β-RuP4, (001) face, t_film = 11.7 Å by DFT-PBE -> ionization potential 4.96 eV
6H-SiC (space group P63mc), As substituting for C (site 1 of 3), 1 in 24 by PW91 (remark: doubtful: it includes the strain energy of another functional's geometry) -> substitution energy 4.17 eV
Cu2Ni (space group Immm) by PET-OMat-S (machine-learned potential) -> volume 11.4 Å³ per atom
alpha-quartz GeO2 (space group P3221), (0001) face, t_film = 7.6 Å by WC -> electron affinity 5.35 eV
TiSSe (space group P3m1) by DFT (LDA) -> volume 18.8 Å³ per atom
MoNbZr2N4 (space group Pmm2), Ta_Nb, 1-in-4 replacement by DFT (LDA) -> lattice constant a 3.005 Å, lattice constant b 5.464 Å, lattice constant c 5.208 Å, mean distance from the doped site to its 6 nearest neighbours 2.207 Å, change in volume per atom -0.023 %
AlGaN2 (space group P4/mmm), (110) face, t_film = 16.6 Å by HSE06@PBE -> ionization potential 5.12 eV
NbAlO4 (space group Pbcn) by DFT-HSE06 -> calculated smallest direct gap 4.344 eV
SnSi5N8 (space group Pm), Se_N (site 6 of 8), 1-in-16 replacement by vdW-DF -> net spin moment of the cell 1 μB, largest spin moment on one atom 0.352 μB
β-ZrSi (space group Cmcm), (010) face, t_film = 4.9 Å by DFT-PBE (remark: doubtful: it includes the strain energy of another functional's geometry) -> surface energy 1.79 J/m²
TaHfN2 (space group P-6m2), (11-20) face, t_film = 6.0 Å by DFT (LDA) -> work function 3.82 eV
ZrHfN2 (space group P4/mmm), at a (001) biaxial strain of +1% by r2SCAN+rVV10 -> density of states within about 0.4 eV of the Fermi level 0.301 states/eV per atom